Calculated properties

Crystal & Space group & Method & Result \\
\hline
Sr₂NiPt₄Sb₃ & P4̄m2, #115 & r2SCAN & states at the Fermi level per eV per atom of its element (Sr 4d) 0.36; states at the Fermi level per eV per atom of its element (Ni 3d) 1.24; states at the Fermi level per eV per atom of its element (Pt 5d) 0.34; states at the Fermi level per eV per atom of its element (Sb 5s) 0.045; states at the Fermi level per eV per atom of its element (Sb 5p) 0.42 \\
Pt₅Ga & Cmmm, #65 & r2SCAN & states at the Fermi level per eV per atom of its element (Pt 5d) 0.96; states at the Fermi level per eV per atom of its element (Ga 4s) 0.11; states at the Fermi level per eV per atom of its element (Ga 4p) 0.11 \\
Nb6SnBi & Pm-3 & r2SCAN & states at the Fermi level per eV per atom of its element (Nb 4d) 1.32; states at the Fermi level per eV per atom of its element (Sn 5s) 0.033; states at the Fermi level per eV per atom of its element (Sn 5p) 0.26; states at the Fermi level per eV per atom of its element (Bi 6s) 0.021; states at the Fermi level per eV per atom of its element (Bi 6p) 0.14 \\
Os & P63/mmc & r2SCAN & states at the Fermi level per eV per atom of its element (Os 5d) 0.54 \\
Hf₅MnRh₄ & P4/mmm, #123 & r2SCAN & states at the Fermi level per eV per atom of its element (Hf 5d) 0.54; states at the Fermi level per eV per atom of its element (Mn 3d) 0.26; states at the Fermi level per eV per atom of its element (Rh 4d) 0.50 \\
Pd₇Cu₄Zn & P3̄m1, #164 & r2SCAN & states at the Fermi level per eV per atom of its element (Pd 4d) 0.37; states at the Fermi level per eV per atom of its element (Cu 3d) 0.14; states at the Fermi level per eV per atom of its element (Zn 3d) 0.005 \\
Mg₃In₃Sn₂ & Pmmm, #47 & r2SCAN & states at the Fermi level per eV per atom of its element (In 5s) 0.14; states at the Fermi level per eV per atom of its element (In 5p) 0.33; states at the Fermi level per eV per atom of its element (Sn 5s) 0.080; states at the Fermi level per eV per atom of its element (Sn 5p) 0.48 \\
Ba₁₀As₄O₃ & I4/mmm, #139 & r²SCAN+rVV10 & states at the Fermi level per eV per atom of its element (Ba 5d) 0.69; states at the Fermi level per eV per atom of its element (As 4s) 0.007; states at the Fermi level per eV per atom of its element (As 4p) 0.081; states at the Fermi level per eV per atom of its element (O 2p) 0.011 \\
Sn₆Te₅S & C2/m, #12 & r²SCAN+rVV10 & states at the Fermi level per eV per atom of its element (Sn 5s) 0.00; states at the Fermi level per eV per atom of its element (Sn 5p) 0.008; states at the Fermi level per eV per atom of its element (Te 5s) 0.002; states at the Fermi level per eV per atom of its element (Te 5p) 0.001; states at the Fermi level per eV per atom of its element (S 3p) 0.001 \\
LaNi₃ & R3̄m, #166 & r2SCAN & states at the Fermi level per eV per atom of its element (La 5d) 0.54; states at the Fermi level per eV per atom of its element (La 4f) 0.048; states at the Fermi level per eV per atom of its element (Ni 3d) 0.79 \\
VFeIrGa & F4̄3m, #216 & r2SCAN & states at the Fermi level per eV per atom of its element (V 3d) 0.50; states at the Fermi level per eV per atom of its element (Fe 3d) 0.52; states at the Fermi level per eV per atom of its element (Ir 5d) 0.27; states at the Fermi level per eV per atom of its element (Ga 4s) 0.011; states at the Fermi level per eV per atom of its element (Ga 4p) 0.12 \\
Ti5Rh6Zn & Immm & r2SCAN & states at the Fermi level per eV per atom of its element (Ti 3d) 1.17; states at the Fermi level per eV per atom of its element (Rh 4d) 0.43; states at the Fermi level per eV per atom of its element (Zn 3d) 0.008 \\
Mg₄Ir₇Sb₆ & Im3̄m, #229 & r2SCAN & states at the Fermi level per eV per atom of its element (Ir 5d) 0.29; states at the Fermi level per eV per atom of its element (Sb 5s) 0.028; states at the Fermi level per eV per atom of its element (Sb 5p) 0.15 \\
ZrTi₂In₅ & I4/mmm, #139 & r2SCAN & states at the Fermi level per eV per atom of its element (Zr 4d) 0.61; states at the Fermi level per eV per atom of its element (Ti 3d) 1.05; states at the Fermi level per eV per atom of its element (In 5s) 0.015; states at the Fermi level per eV per atom of its element (In 5p) 0.13 \\
AgAu₄Zn₃ & I4/mmm, #139 & r2SCAN & states at the Fermi level per eV per atom of its element (Ag 4d) 0.035; states at the Fermi level per eV per atom of its element (Au 5d) 0.059; states at the Fermi level per eV per atom of its element (Zn 3d) 0.004 \\
Fe₇Pt₆ & R3̄m, #166 & r2SCAN & states at the Fermi level per eV per atom of its element (Fe 3d) 0.52; states at the Fermi level per eV per atom of its element (Pt 5d) 0.33 \\
ordered MgHf₀.₅Ti₀.₅Rh₂ & P4/mmm, #123 & r2SCAN & states at the Fermi level per eV per atom of its element (Hf 5d) 0.21; states at the Fermi level per eV per atom of its element (Ti 3d) 0.38; states at the Fermi level per eV per atom of its element (Rh 4d) 0.11 \\
Mg₄Ag₅Ga₂ & P2/m, #10 & r2SCAN & states at the Fermi level per eV per atom of its element (Ag 4d) 0.036; states at the Fermi level per eV per atom of its element (Ga 4s) 0.067; states at the Fermi level per eV per atom of its element (Ga 4p) 0.33 \\
Y2Hf3Si4 & P21/c & r2SCAN & states at the Fermi level per eV per atom of its element (Y 4d) 0.74; states at the Fermi level per eV per atom of its element (Hf 5d) 1.05; states at the Fermi level per eV per atom of its element (Si 3p) 0.11 \\
CsHg₂MnI₈ & P1̄, #2 & r²SCAN+U+rVV10 & states at the Fermi level per eV per atom of its element (Hg 5d) 0.037; states at the Fermi level per eV per atom of its element (Mn 3d) 0.44; states at the Fermi level per eV per atom of its element (I 5p) 0.75 \\
TiNbMoAl & F4̄3m, #216 & r2SCAN & states at the Fermi level per eV per atom of its element (Ti 3d) 0.12; states at the Fermi level per eV per atom of its element (Nb 4d) 0.28; states at the Fermi level per eV per atom of its element (Mo 4d) 0.067; states at the Fermi level per eV per atom of its element (Al 3p) 0.026 \\
ScNiZnIn & F4̄3m, #216 & r2SCAN & states at the Fermi level per eV per atom of its element (Sc 3d) 0.77; states at the Fermi level per eV per atom of its element (Ni 3d) 0.49; states at the Fermi level per eV per atom of its element (Zn 3d) 0.013; states at the Fermi level per eV per atom of its element (In 5s) 0.019; states at the Fermi level per eV per atom of its element (In 5p) 0.28 \\
Cu2O3 & Cmmm & r2SCAN & states at the Fermi level per eV per atom of its element (Cu 3d) 0.22; states at the Fermi level per eV per atom of its element (O 2p) 0.20 \\
ScCoBN & P4/nmm & r2SCAN & states at the Fermi level per eV per atom of its element (Sc 3d) 0.23; states at the Fermi level per eV per atom of its element (Co 3d) 0.67; states at the Fermi level per eV per atom of its element (B 2p) 0.051; states at the Fermi level per eV per atom of its element (N 2p) 0.030 \\